Simulation summary

Ge2Si2O7 (C2/c) was studied in r²SCAN, where its ΔH_f equals -2.28 eV/atom. Within r2SCAN+rVV10, tetragonal MnF2 (100) grown on tetragonal BaTiO3 (110) is found to have a work per unit area to separate the interface into two free surfaces of 1.52 J/m^2, a minimum interfacial distance of 1.89 Å and an interfacial dipole of 0.729 eV. Within r2SCAN+rVV10 with HSE06 band edges, orthorhombic Sc2Te3 (001) on an orthorhombic Ag3PS4 (100) substrate is found to have a valence band lineup (Sc2Te3 measured from Ag3PS4) of 2.34 eV and a conduction band lineup (Sc2Te3 measured from Ag3PS4) of 0.377 eV. Th2SnO2 (I4/mmm) was studied in r²SCAN, where its magnetic moment equals 0.00 μ_B/atom. Fm-3m Mg2Sn(111) on R-3m RbTmS2(0001) was studied in r2SCAN+rVV10, where its work per unit area to separate the interface into two free surfaces equals 0.182 J/m^2, its minimum interfacial distance equals 3.75 Å and its interfacial dipole equals 1.10 eV. Within r2SCAN+rVV10, trigonal Te (10-10) grown on CrVO4-type InVO4 (011), fit 2 is found to have a work per unit area to separate the interface into two free surfaces of 0.364 J/m^2, a minimum interfacial distance of 2.67 Å and an interfacial dipole of -1.48 eV. Fm-3m RbF(100) on Pnma SrSnO3(010) was studied in r2SCAN+rVV10 with HSE06 band edges, where its valence band lineup (RbF measured from SrSnO3) equals -2.65 eV and its conduction band lineup (RbF measured from SrSnO3) equals 1.52 eV. Within r2SCAN+rVV10, cubic CuI (110) grown on TiO2 (110) (P42/mnm) is found to have a work per unit area to separate the interface into two free surfaces of 0.236 J/m^2, a minimum interfacial distance of 2.00 Å and an interfacial dipole of -0.326 eV. P-3m1 MgBr2(0001) on P-3m1 MgAl2C2(0001) was studied in r2SCAN+rVV10, where its work per unit area to separate the interface into two free surfaces equals 0.235 J/m^2, its minimum interfacial distance equals 3.47 Å and its interfacial dipole equals -0.253 eV. cubic NaCl (110) on a 2H delafossite AgAlO2 (10-10) substrate was studied in r2SCAN+rVV10 with HSE06 band edges, where its valence band lineup (NaCl measured from AgAlO2) equals -2.52 eV and its conduction band lineup (NaCl measured from AgAlO2) equals 1.29 eV. trigonal Ti3O (0001) grown on B3 AlSb (111)B was studied in r2SCAN+rVV10, where its minimum interfacial distance equals 2.75 Å and its interfacial dipole equals -0.543 eV. Within r²SCAN, TiV4WB2 (Amm2) (remark: the magnetic order is undecided) is found to have a magnetic moment of 0.00 μ_B/atom.